{"formula": "orthorhombic PtTi5", "sg": "Cmmm", "xc": "DFT-r2SCAN", "a-axis lattice constant [Å]": 4.363, "lattice parameter b [Å]": 13.77, "c-axis length [Å]": 3.281, "ρ [g/cm^3]": 7.321, "avg. NN distance rNN [Å]": 2.728, "mean bond length at the Ti site for 14-fold coordination [Å]": 2.963}
{"formula": "rock-salt aluminum nitride", "observed": "a = 4.045 Å (rock-salt (B1), X-ray powder diffraction); AlN (point group 6mm, P63mc): density = 3.26 g/cm³", "xc": "DFT-r2SCAN", "a-axis lattice constant [Å]": 4.034, "ρ [g/cm^3]": 4.149, "avg. NN distance rNN [Å]": 2.017, "mean bond length at the N site for 6-fold coordination [Å]": 2.017}